TlCl [Pm-3m] by an optimally tuned hybrid (PBE-based) → optimally tuned short-range exact-exchange fraction 35.9 %, WF spread Ω for the orbital used to tune the hybrid 1.99 Å²
Ba3BiO3Br3 [R3m] by an optimally tuned hybrid (PBE-based) → optimally tuned short-range exact-exchange fraction 47.9 %, WF spread Ω for the orbital used to tune the hybrid 1.89 Å²
orthorhombic Cs2PtP2 [Cmcm, no. 63] by an optimally tuned hybrid (PBE-based) → optimally tuned short-range exact-exchange fraction 19.1 %, WF spread Ω for the orbital used to tune the hybrid 2.01 Å²
tetragonal MgZn3Se4 [I-42m, no. 121] by an optimally tuned hybrid (PBE-based) → optimally tuned short-range exact-exchange fraction 36.5 %, WF spread Ω for the orbital used to tune the hybrid 2.88 Å²
orthorhombic Sr2HgF6 [Immm, no. 71] by an optimally tuned hybrid (PBE-based) → optimally tuned short-range exact-exchange fraction 41.3 %, WF spread Ω for the orbital used to tune the hybrid 0.72 Å²
orthorhombic CsNbMoO6 [Ima2, no. 46] by an optimally tuned hybrid (PBE-based) → optimally tuned short-range exact-exchange fraction 20.3 %, WF spread Ω for the orbital used to tune the hybrid 1.24 Å²
orthorhombic Mg3TeSe2 [Imm2, no. 44] by an optimally tuned hybrid (PBE-based) → optimally tuned short-range exact-exchange fraction 42.7 %, WF spread Ω for the orbital used to tune the hybrid 2.81 Å²
hexagonal GaSe [P-6m2, no. 187] by an optimally tuned hybrid (PBE-based) → optimally tuned short-range exact-exchange fraction 31.2 %, WF spread Ω for the orbital used to tune the hybrid 2.66 Å²
tetragonal MgIn2S4 [I-4, no. 82] by an optimally tuned hybrid (PBE-based) → optimally tuned short-range exact-exchange fraction 31.4 %, WF spread Ω for the orbital used to tune the hybrid 1.93 Å²
hexagonal KZnBe3F9 [P-6c2, no. 188] by an optimally tuned hybrid (PBE-based) → optimally tuned short-range exact-exchange fraction 47.3 %, WF spread Ω for the orbital used to tune the hybrid 0.54 Å²
orthorhombic LaZnNTe [Pna2_1, no. 33] by an optimally tuned hybrid (PBE-based) → optimally tuned short-range exact-exchange fraction 32.2 %, WF spread Ω for the orbital used to tune the hybrid 3.48 Å²
Cs2PbCl6 [Fm-3m] by an optimally tuned hybrid (PBE-based) → optimally tuned short-range exact-exchange fraction 36.8 %, WF spread Ω for the orbital used to tune the hybrid 2.40 Å²
orthorhombic Sr2GeSe4 [Ama2, no. 40] by an optimally tuned hybrid (PBE-based) → optimally tuned short-range exact-exchange fraction 35.0 %, WF spread Ω for the orbital used to tune the hybrid 2.43 Å²
trigonal CdBr2 [P-3m1, no. 164] by an optimally tuned hybrid (PBE-based) → optimally tuned short-range exact-exchange fraction 40.0 %, WF spread Ω for the orbital used to tune the hybrid 2.11 Å²
cubic NaCaAs [F-43m, no. 216] by an optimally tuned hybrid (PBE-based) → optimally tuned short-range exact-exchange fraction 38.7 %, WF spread Ω for the orbital used to tune the hybrid 3.02 Å²
Li2Ba2WO6 [R-3m] by an optimally tuned hybrid (PBE-based) → optimally tuned short-range exact-exchange fraction 23.1 %, WF spread Ω for the orbital used to tune the hybrid 3.21 Å²
NaBiTi2O6 [R3] by an optimally tuned hybrid (PBE-based) → optimally tuned short-range exact-exchange fraction 20.6 %, WF spread Ω for the orbital used to tune the hybrid 1.08 Å²
rhombohedral RbAgBi2Se4 [R-3m, no. 166] by an optimally tuned hybrid (PBE-based) → optimally tuned short-range exact-exchange fraction 24.0 %, WF spread Ω for the orbital used to tune the hybrid 3.88 Å²
CaMgP2Se6 [P-31c] by an optimally tuned hybrid (PBE-based) → optimally tuned short-range exact-exchange fraction 38.6 %, WF spread Ω for the orbital used to tune the hybrid 4.29 Å²
rhombohedral CdCN2 [R-3m, no. 166] by an optimally tuned hybrid (PBE-based) → optimally tuned short-range exact-exchange fraction 26.0 %, WF spread Ω for the orbital used to tune the hybrid 1.37 Å²
rhombohedral Sr3BiO3Br3 [R3m, no. 160] by an optimally tuned hybrid (PBE-based) → optimally tuned short-range exact-exchange fraction 47.5 %, WF spread Ω for the orbital used to tune the hybrid 1.97 Å²
orthorhombic Cs2Se [Cmce, no. 64] by an optimally tuned hybrid (PBE-based) → optimally tuned short-range exact-exchange fraction 37.9 %, WF spread Ω for the orbital used to tune the hybrid 3.10 Å²
triclinic KAs3O4Cl2 [P1, no. 1] by an optimally tuned hybrid (PBE-based) → optimally tuned short-range exact-exchange fraction 42.7 %, WF spread Ω for the orbital used to tune the hybrid 1.48 Å²
defect chalcopyrite HgGa2Se4 [I-4, no. 82] by an optimally tuned hybrid (PBE-based) → optimally tuned short-range exact-exchange fraction 28.3 %, WF spread Ω for the orbital used to tune the hybrid 2.71 Å²
monoclinic GaO(OH) [Cm, no. 8] by an optimally tuned hybrid (PBE-based) → optimally tuned short-range exact-exchange fraction 26.8 %, WF spread Ω for the orbital used to tune the hybrid 0.98 Å²
trigonal SrB2O3F2 [P31m, no. 157] by an optimally tuned hybrid (PBE-based) → optimally tuned short-range exact-exchange fraction 36.5 %, WF spread Ω for the orbital used to tune the hybrid 0.85 Å²
rhombohedral YCuOSe [R-3m, no. 166] by an optimally tuned hybrid (PBE-based) → optimally tuned short-range exact-exchange fraction 25.9 %, WF spread Ω for the orbital used to tune the hybrid 2.96 Å²
monoclinic BiCl3 [P2_1/c, no. 14] by an optimally tuned hybrid (PBE-based) → optimally tuned short-range exact-exchange fraction 36.1 %, WF spread Ω for the orbital used to tune the hybrid 1.35 Å²
tetragonal MgZnTe2 [I-42d, no. 122] by an optimally tuned hybrid (PBE-based) → optimally tuned short-range exact-exchange fraction 39.8 %, WF spread Ω for the orbital used to tune the hybrid 3.06 Å²
monoclinic SrAlSiN3 [Cc, no. 9] by an optimally tuned hybrid (PBE-based) → optimally tuned short-range exact-exchange fraction 24.9 %, WF spread Ω for the orbital used to tune the hybrid 1.71 Å²
triclinic Tl2Hg3S4 [P1, no. 1] by an optimally tuned hybrid (PBE-based) → optimally tuned short-range exact-exchange fraction 21.8 %, WF spread Ω for the orbital used to tune the hybrid 2.55 Å²
rhombohedral AcOF [R-3m, no. 166] by an optimally tuned hybrid (PBE-based) → optimally tuned short-range exact-exchange fraction 25.8 %, WF spread Ω for the orbital used to tune the hybrid 2.92 Å²